Compound & Symmetry & Method & Shear modulus G [GPa] & Elastic modulus [GPa] \\
\hline
Ti4N5 & I4/m & r2SCAN & 169 & 409 \\
Ca3Y7Ge6 & P312 & r2SCAN & 50 & 118 \\
Li4ScHf2N5 & P21/m & r2SCAN & 131 & 306 \\
PbO2 & I4/m & r2SCAN & 16 & 45 \\